First-principles data

| formula | symmetry | system | functional | result |
|---|---|---|---|---|
| Ba₅Sb₂OSe | No. 123 | - | r²SCAN | electron band mass 0.27 m₀ |
| CaZrIr₂ | No. 123 | - | r²SCAN | lattice constant a 3.240 Å; c-axis length 7.168 Å; mass density 11.38 g/cm^3; mean nearest-neighbour distance 2.844 Å |
| SrAs₂O₆ | No. 12 | constrained to the SrV₂O₆ lattice | r²SCAN | lowest Γ-point phonon frequency excluding acoustic modes (imaginary reported as negative) 70.49 1/cm; average electronic part of the relative permittivity 3.558; n_∞ (orientational average) 1.886 |
| TiCo₂Pt | No. 65 | - | PBEsol+DMFT | calculated bandgap 0.00 eV |